Calculated properties

[HSE06@PBE] K₂Be₂AsP (P6̄m2, No. 187), (112̄0) surface plane, 5.7 Å slab: electron affinity χ = 2.17 eV